Simulation summary

r2SCAN+rVV10 run on perovskite BaSnO3, (001) film at +3% biaxial strain, space group Fmmm (remark: not checked against measurements; its symmetry isn't settled) finished: effective coordination number of Sn = 5.9, largest displacement of Sn from its ideal site = 0.00 Å, largest displacement of O from its ideal site = 0.06 Å
r2SCAN+rVV10 run on Sn-doped polar orthorhombic HfO2 (Pca2₁) with Sn on 6.25% of cation sites, (111) film at 0% biaxial strain, one quasi-random Hf30Sn2O64 cell finished: effective coordination number of Sn = 6.6, mean bond length of Sn = 2.117 Å, effective coordination number of Hf = 6.8, mean bond length of Hf = 2.131 Å, effective coordination number of O = 3.4, mean bond length of O = 2.129 Å
r2SCAN+rVV10 run on Sn-doped non-polar orthorhombic HfO2 (Pbcn), Sn on 3.12% of cation sites, 3.12% of O sites vacant and uncompensated, stress-free, one quasi-random Hf31SnO62 cell finished: effective coordination number of Sn = 4.0, mean bond length of Sn = 2.413 Å, effective coordination number of Hf = 5.7, mean bond length of Hf = 2.075 Å, effective coordination number of O = 2.9, mean bond length of O = 2.077 Å
r2SCAN+rVV10 run on Ruddlesden-Popper phase Ca2SnO4, stress-free, space group Pbca (remark: not checked against measurements) finished: effective coordination number of Sn = 6, largest displacement of Sn from its ideal site = 0.00 Å, largest displacement of O from its ideal site = 0.59 Å
r2SCAN+rVV10 run on rutile TiO2 with 1 Sn for Ti in 8 formula units, (101) film clamped to the lattice of IrO2, space group P-1 (remark: not checked against measurements; for one orientation of the dopants) finished: effective coordination number of Sn = 6, largest displacement of Sn from its ideal site = 0.00 Å, largest displacement of O from its ideal site = 0.12 Å
r2SCAN+rVV10 run on Sn-doped m-ZrO2 (space group P21/c), 6.25 cat.% Sn, with uncompensated O vacancies at 3.12% of O sites, stress-free, one quasi-random Zr30Sn2O62 cell finished: effective coordination number of Sn = 5.0, mean bond length of Sn = 2.262 Å, effective coordination number of Zr = 6.6, mean bond length of Zr = 2.137 Å, effective coordination number of O = 3.4, mean bond length of O = 2.141 Å
r2SCAN+rVV10 run on anatase-type TiO2 with Sn occupying 6 of the Ti sites in 8 formula units, one quasi-random cell, stress-free, space group C2/m (remark: not checked against measurements) finished: effective coordination number of Sn = 6, largest displacement of Sn from its ideal site = 0.04 Å, largest displacement of O from its ideal site = 0.14 Å
r2SCAN+rVV10 run on Sn-doped t-HfO2 (P42/nmc) with 3.12% cation substitution and 1.56% of O sites vacant, the vacancies left uncompensated, stress-free, one quasi-random Hf31SnO63 cell finished: effective coordination number of Sn = 4.0, mean bond length of Sn = 2.173 Å, effective coordination number of Hf = 6.4, mean bond length of Hf = 2.129 Å, effective coordination number of O = 3.2, mean bond length of O = 2.131 Å
r2SCAN+rVV10 run on antipolar Pbca ZrO2 with a cation-site Sn fraction of 6.25% and an uncompensated O-site vacancy fraction of 1.56%, stress-free, one quasi-random Zr30Sn2O63 cell finished: effective coordination number of Sn = 6.3, mean bond length of Sn = 2.221 Å, effective coordination number of Zr = 6.8, mean bond length of Zr = 2.147 Å, effective coordination number of O = 3.4, mean bond length of O = 2.147 Å